First-principles data

Compound  Space group  expt.  Theory  Result
MgPdTe2  P4/mmm  -  r2SCAN+rVV10  average volume per atom 23.2 Å3/atom
Sr7BeMn16F48  Cm  -  hybrid DFT (HSE06)  ρ 3.62 g/cc; formation energy with respect to competing phases 53 meV atom⁻¹
CoNi2Pt  P4/mmm  -  DFT (r2SCAN)  compression modulus 215 GPa
LiMg2ZnInO5  P1  -  hybrid DFT (HSE06)  calculated minimum direct energy gap 3.56 eV
BaLa3Sb3  R3c  -  DFT (r2SCAN)  average energy of a set of vacancies 1.25 eV
Ac2MgHfSe6  P21/c  -  r2SCAN+rVV10  net magnetic moment μ 0.00 μB per atom
NiCo3Sn6Te6  P1  -  DFT (r2SCAN)  rigidity modulus 49 GPa; E 121 GPa
TlV3O8  P21/m  -  G0W0 from r2SCAN  calculated Eg (G0W0) 3.21 eV
KNbTeO6  P41  -  DFT (r2SCAN)  calculated minimum direct energy gap 2.76 eV
Sc2ZrMoN4(10-1) surface  P-1  -  DFT (r2SCAN)  WF 2.34 eV
ZrTi2O6  Cmc21  ZrTi2O6 (srilankite, Pbcn): density 4.77 g/cm³  DFT (r2SCAN)  ρ 4.18 g/cc; formation energy with respect to competing phases 76 meV atom⁻¹; cohesive energy (E_coh) 6.96 eV atom⁻¹
Sc2MnAl3  R-3m  -  DFT (r2SCAN)  rigidity modulus 76 GPa; E 177 GPa
Ba6Ca2ZnSe3O18  P-3m1  -  hybrid DFT (HSE06)  net magnetic moment μ 0.00 μB per atom
CuRhO2(10-10) surface  P63/mmc  -  r2SCAN+U  IP 5.19 eV
stannite-type CuZn2InSe4  -  -  hybrid DFT (HSE06)  calculated minimum direct energy gap 1.44 eV; calculated band gap including spin-orbit coupling 1.34 eV
Sr4IrO6  R-3c  -  r2SCAN+rVV10, with faces that a learned potential relaxed and DFT didn't  E_f (5 nm NP, from slabs relaxed by MLIP, not DFT) -2.427 eV atom⁻¹